Computed values

## V-substituted 2H-WSe2 (P63/mmc, 12.5% of the W sublattice, 2.0×10²¹ dopants/cm³), bulk layered crystal, periodic array of neutral dopants, at the undoped r2SCAN+rVV10 lattice, no spin-orbit coupling
HSE06 on r2SCAN+rVV10 geometries results
remark: not checked against measurements; the valence band edge is ill-defined
shift on doping of the lowest level into which the valence band edge splits (minority spin): -0.604 eV
spectral weight of the lowest level into which the valence band edge splits (minority spin): 26 %
shift on doping of the second-lowest level into which the valence band edge splits (minority spin): 0.687 eV
spectral weight of the second-lowest level into which the valence band edge splits (minority spin): 73 %

## BP (F-43m) at a substitutional Ge doping level of 6.7×10²⁰ cm⁻³ (P-site dopant fraction x = 1.56%), periodic array of neutral dopants, at the undoped r2SCAN lattice, no spin-orbit coupling
DFT-r2SCAN results
remark: not checked against measurements
shift on doping of the lowest level into which the valence band edge splits: -0.668 eV
spectral weight of the lowest level into which the valence band edge splits: 9 %
shift on doping of the second-lowest level into which the valence band edge splits: 0.132 eV
spectral weight of the second-lowest level into which the valence band edge splits: 90 %

## 3C polytype of SiC (F-43m) with lead substituting for 3.12% of the silicon at a dopant density of 1.5×10²¹ cm⁻³, periodic array of neutral dopants, at the undoped r2SCAN lattice, no spin-orbit coupling
LAK on r2SCAN geometries results
remark: not checked against measurements
shift on doping of the lowest level into which the valence band edge splits: -0.609 eV
spectral weight of the lowest level into which the valence band edge splits: 13 %
shift on doping of the second-lowest level into which the valence band edge splits: 0.077 eV
spectral weight of the second-lowest level into which the valence band edge splits: 83 %

## SiGe (F-43m) at a substitutional Cd doping level of 3.7×10²⁰ cm⁻³ (Si-site dopant fraction x = 1.56%), ordered alloy, periodic array of neutral dopants, at the undoped r2SCAN lattice, no spin-orbit coupling
TASK on r2SCAN geometries results
remark: not checked against measurements; its carriers are neither clearly free nor bound; the valence band edge is ill-defined
shift on doping of the lowest level into which the valence band edge splits (minority spin): -0.293 eV
spectral weight of the lowest level into which the valence band edge splits (minority spin): 42 %
shift on doping of the second-lowest level into which the valence band edge splits (minority spin): 0.323 eV
spectral weight of the second-lowest level into which the valence band edge splits (minority spin): 57 %